Calculated properties

Compound; Space group; System; Method; Conduction-band effective mass [m_e]
chalcopyrite ZnSiAs2; I-42d; +2.4% uniaxial strain along [001]; HSE06 hybrid DFT; 0.30
Sr3Ca5Ni2S12; R32, #155; -; DFT (PBEsol); 0.52
Ba2MnP2O8; C2/m, #12; -; HISS; 0.83
Mg2Ta2O7; C2/m, #12; -1.5% uniaxial strain along [100], other dimensions held; DFT (PBEsol); 1.67